Relaxed structures from a DFT study of Ga on Al's site next to interstitial N in AlN (P63mc)

They can include metastable forms, forms that only their symmetry keeps from distorting, and reference structures, such as a clean host or a free molecule. Many lattices were held, and may come from another functional. Learned potentials proposed many of the starting structures, and made any amorphous part.

A supercell with the defect (79 Al, 1 Ga and 81 N atoms, charge +3), relaxed in r2SCAN:
161
Lattice="-12.4285 0 0 6.2142 -5.3817 9.9579 -1.5536 13.4542 0" pbc="T T T"
Al -12.439 1.823 0.02
Al -6.216 1.795 0.003
Al -3.144 1.854 0
Al -7.758 4.504 0.02
Al -4.673 4.482 -0.001
Al -1.555 4.486 0.002
Al -9.309 7.169 0.016
Al -6.223 7.178 0.018
Al -10.854 9.843 0.015
Al -4.668 9.864 0.01
Al -9.246 12.558 0
Al -3.451 12.763 0.149
Al -1.547 9.405 0.156
Ga -12.02 12.798 0.174
N -7.778 -0.901 1.893
N -4.657 -0.899 1.892
N -1.569 -0.884 1.935
N -9.332 1.78 1.887
N -6.217 1.781 1.896
N -3.104 1.792 1.894
N -0.003 1.793 1.907
N -10.883 4.481 1.893
N -7.769 4.49 1.943
N -4.655 4.481 1.894
N -1.555 4.488 1.897
N -9.316 7.174 1.938
N -6.219 7.176 1.942
N -3.101 7.189 1.883
N -0.005 7.188 1.888
N -10.883 9.874 1.901
N -7.769 9.878 1.892
N -4.652 9.876 1.9
N -1.553 9.864 1.911
N -10.874 -0.894 1.979
Al -7.769 0.897 2.495
Al -4.66 0.897 2.495
Al -1.554 0.934 2.539
Al -9.34 3.579 2.474
Al -6.197 3.572 2.471
Al -3.103 3.59 2.494
Al -0.007 3.596 2.497
Al -10.888 6.268 2.476
Al -7.768 6.279 2.517
Al -4.645 6.267 2.471
Al -1.554 6.275 2.489
Al -9.316 8.986 2.476
Al -6.217 8.991 2.473
Al -3.136 8.961 2.528
Al 0.028 8.961 2.533
Al -10.846 11.64 2.55
Al -7.767 11.665 2.498
Al -4.687 11.651 2.534
Al -1.571 11.659 2.522
Al -10.888 0.938 2.55
N -9.323 -1.785 4.418
N -6.214 -1.781 4.389
N -3.103 -1.784 4.408
N -0.004 -1.795 4.395
N -7.772 0.898 4.39
N -4.651 0.891 4.389
N -1.551 0.902 4.411
N 1.543 0.897 4.419
N -9.35 3.561 4.369
N -6.187 3.562 4.367
N -3.101 3.582 4.39
N -0.004 3.585 4.392
N -4.626 6.269 4.366
N -1.551 6.276 4.384
N 1.524 6.27 4.368
N -9.33 9.007 4.369
N -6.205 9.011 4.369
N -3.105 8.973 4.403
N 0 8.974 4.407
N -7.766 6.28 4.545
Al -7.767 4.366 4.876
Al -9.423 7.238 4.899
Al -6.112 7.237 4.877
Al -7.763 -0.89 4.995
Al -4.66 -0.892 4.993
Al -1.552 -0.886 5.003
Al 1.545 -0.895 5.003
Al -9.328 1.774 4.993
Al -6.202 1.77 4.973
Al -3.108 1.795 4.994
Al -0.007 1.803 5.007
Al -4.646 4.474 4.966
Al -1.554 4.48 4.982
Al 1.539 4.478 4.974
Al -3.085 7.175 4.978
Al -0.017 7.174 4.983
Al -7.77 9.887 4.971
Al -4.648 9.889 4.993
Al -1.554 9.871 5.002
Al 1.546 9.884 5
Al -7.761 6.276 6.638
N -7.771 4.436 6.803
N -9.342 7.191 6.82
N -6.175 7.203 6.806
N -6.217 -3.588 6.871
N -3.099 -3.579 6.884
N 0.001 -3.584 6.892
N 3.107 -3.586 6.889
N -7.766 -0.897 6.886
N -4.66 -0.901 6.887
N -1.548 -0.89 6.892
N 1.546 -0.899 6.892
N -6.21 1.782 6.875
N -3.106 1.794 6.889
N -0.003 1.8 6.896
N 3.104 1.786 6.888
N -4.665 4.485 6.873
N -1.554 4.482 6.883
N 1.556 4.488 6.879
N -3.098 7.179 6.871
N 0.002 7.178 6.877
Al -6.202 3.567 7.429
Al 3.095 3.575 7.44
Al -4.639 6.276 7.423
Al 1.55 6.28 7.442
Al -6.211 8.992 7.428
Al 3.107 8.979 7.446
Al -6.215 -1.789 7.469
Al -3.099 -1.78 7.47
Al -0.005 -1.791 7.485
Al 3.105 -1.785 7.466
Al -7.766 0.892 7.464
Al -4.65 0.89 7.467
Al -1.553 0.902 7.484
Al 1.54 0.893 7.472
Al -3.103 3.582 7.47
Al -0.003 3.587 7.476
Al -1.548 6.273 7.451
Al -3.103 8.971 7.464
Al -0.001 8.972 7.469
N -7.266 5.947 8.857
N -4.656 -4.41 9.333
N -4.584 6.248 9.335
N -1.559 -4.493 9.37
N 1.556 -4.486 9.373
N 4.645 -4.447 9.359
N -6.216 -1.79 9.369
N -3.092 -1.765 9.373
N -0.009 -1.796 9.387
N 3.102 -1.768 9.363
N -4.636 0.884 9.372
N -1.549 0.904 9.39
N 1.528 0.889 9.375
N 4.661 0.904 9.37
N -6.187 3.544 9.352
N -3.105 3.579 9.378
N 0.009 3.588 9.382
N 3.096 3.567 9.352
N -1.543 6.262 9.351
N 1.524 6.28 9.356
N 4.293 6.445 9.4
Al -3.067 -3.522 9.95
Al 3.071 1.736 9.945
Al -4.658 -0.904 9.956
Al -6.179 1.72 9.954
Al -1.549 4.476 9.954
Al -0.047 7.178 9.955
